Calculated properties

LAK predicts that a Br dopant on a S site (Br(S)) (site 1 of 3) in Ba1 Ca1 Ge1 S4 (P2_1/m, monoclinic) (1/16 substitution) has a total magnetization of the cell of 1 μ_B and a largest on-site spin moment of 0.298 μ_B.